Calculated properties

| Formula | Symmetry | System | Theory | Remark | Result |
|---|---|---|---|---|---|
| amorphous In-Ga mixed oxide with a molar In-to-Ga ratio of 1:2 | - | O atom (of a hydroxyl; neighbours Ga at 1.96 Å (which has 5 O), In at 2.17 Å (6 O), In at 2.64 Å (7 O); H at 1.000 Å; 1.0 Å from the defect) at an O vacancy holding two H (charge +2; as one H on metal and a hydroxyl; the missing O was bonded to 1 In and 2 Ga; nearest metals Ga at 1.9 Å, In at 2.2 Å, Ga at 2.5 Å, Ga at 2.8 Å and Ga at 3.6 Å) | LAK ΔSCF on r2SCAN geometries | a learned potential made the glass; without the cell's charged background, about 0.2 eV higher per unit of positive charge | O 1s XPS binding energy shift vs. the mean over O atoms in the defect-free film 1.01 eV |
| gas-phase BH2Br···AlH3 adduct formed prior to ligand exchange to BH3 and AlH2Br | - | singlet | ωB97X-D3(BJ) | - | B–Br distance (bond broken in the reaction) 1.97 Å; B-Br Mayer bond order (bond broken by the reaction) 1.15; Al–H distance (bond broken in the reaction) 1.76 Å; Al-H Mayer bond order (bond broken by the reaction) 0.41; B-H bond distance (bond that forms during the reaction) 1.28 Å; Mayer bond order (MBO) of the B–H bond created during the reaction 0.54 |
| amorphous Hf2Si2O5N2 with one added Ir atom | - | mean over cells' lowest sites | PBEsol on r2SCAN geometries | not checked against measurements; a learned potential made the glass | charge-state transition level (+/3+) referenced to the VBM 0.61 eV; charge-state transition level (−/+) referenced to the VBM 1.48 eV |
| c-indium oxide | - | carbon-hydrogen pair (C_O–H_i), net spin 1 μB at charge 0 and 0 μB at charge -1 | HSE06 + one-dimensional multiphonon theory | one charge is never the lowest (negative U); the carrier changes its orbital on the way; the host also self-traps holes; from an extrapolated curve; other routes probably dominate; such values missed their lab check badly, and real capture can be far faster | direct MPE hole capture cross section at 300 K (initial charge -1) 6.9e-19 cm²; direct MPE hole capture cross section at 150 K (initial charge -1) 2.1e-19 cm²; direct MPE hole capture cross section at 450 K (initial charge -1) 4e-18 cm²; hole capture coefficient Cp at 300 K by direct multiphonon capture, initial charge state -1 3.6e-12 cm³/s; activation energy of the hole capture cross section near 300 K for charge state -1 0.09 eV |
| third transition state in the aqueous cleavage of the Si-Si bond of Si(OH)3-Si(SiH3)2GeH3 (a cluster model of SiGe) by F⁻ | - | 3 further explicit waters, etchant at 1 mol/L, associative path; at this point: H transfer | ωB97M-V/SMD//B3LYP-D4 | - | IAO charge on the central Si atom 1.95 e; IAO atomic charge on the departing Si atom -0.28 e |
| Si3Ge (P-4m2) with a substitutional N concentration of 2.5×10²⁰/cm³ (0.694% of Si lattice sites) | - | ordered alloy, periodic array of neutral dopants, site beside 4 Si, at the undoped r2SCAN lattice, site symmetry m, no spin-orbit coupling | TASK on r2SCAN geometries | not checked against measurements; other states lie between the host-like edges | calculated energy gap change due to doping, between the band edges of host character 0.017 eV |
| hafnon (hafnium silicate) | - | phosphorus-yttrium pair (P_Si–Y_Hf), charge +1, spin 1/2, about Cs symmetry, nucleus: Si with 4 O at 1.59 to 1.69 Å, 1.69 Å from the atom with the most spin | PBEsol on HSE06 geometries | - | N↑ − N↓ in the atom's Voronoi cell -0.007 electrons |
| β-Si3N4(0001) with 6.0 NH2 and 6.0 NH per nm² | - | reaction N-SiH2Cl* + NH3 + NH3 → N-SiH2(NH2)* + NH3·HCl (co-reactant's ligand exchange; following N-H* + SiH2Cl2 → N-SiH2Cl* + HCl; the grafted Si is bonded to one NH of the surface), 1.50 nm² cell | rev-vdW-DF2//r2SCAN+rVV10 | not checked against measurements | coadsorption energy of the two molecules prior to reaction (negative when bound) -0.58 eV; energy change from separated reactants to products still adsorbed on the surface -0.51 eV |
| molybdenum phosphide (MoP) | P-6m2 | free-standing (11-20) slab, 0.65 nm thick,, 4 atomic layers, with 5.6 O atoms/nm² adsorbed in an ordered layer on the top face | PBEsol + non-self-consistent spin-orbit coupling on rescaled r2SCAN geometries | a lower magnetic state may have been missed; functionals differ widely on its moments | density of states at the Fermi energy per conductor atom 0.575 states/(eV atom) |
| IGZO (InGaZnO4) | P2/m | silicon-vacancy pair (Si_Ga–V_In), with its cations ordered, on the In site with 6 O neighbours at a mean 2.19 Å, net spin 2 μB at charge +2 and 1 μB at charge +1 | HISS | the same atoms are lower as another defect; such values missed their lab check | photon energy of vertical emission on electron capture at charge +2, if radiative 1.55 eV; Franck-Condon photoionization energy for hole release from charge +2 2.49 eV |
| initially bare Al(111), then modified (added Cl: 14.5 per nm²) | - | recoil ejection of Al2Cl6 from the surface, kick along the outward normal to the group Al2Cl6 as a whole, which has 1 Al-Cl bond to the surface and whose Al lies 1.21 Å below the highest atom, 0.83 nm² cell at 0 K, one trajectory after a recoil of 4.544 eV, the departing fragment being the kicked atoms with any ligands that hung on them, less any that have broken away | r2SCAN molecular dynamics | the fragment may still share charge with the slab where its flight was stopped | fragment rise at 31.23 fs 0.55 Å; fragment rise at 62.4 fs 1.03 Å; fragment rise at 101.36 fs 1.55 Å; fragment rise at 140.32 fs 2.04 Å; fragment rise at 179.27 fs 2.51 Å; fragment rise at 222.13 fs 3.01 Å |
| near-interface Si dangling bond with two O and one Si back-bonds at SiO2 on Si(001) (model 2) | - | 0.9 Å into the amorphous SiO2 from interface 1, total charge 0, reaction: Si-F + H2O → Si-OH + HF | r2SCAN + transition-state theory with a kT/h prefactor | one path at one site in one model; not checked against measurements | log₁₀ of the forward reaction rate (s⁻¹) including zero-point energy at 125 °C -3.6; log₁₀ of the forward reaction rate (s⁻¹) including zero-point energy at 400 °C 3.4 |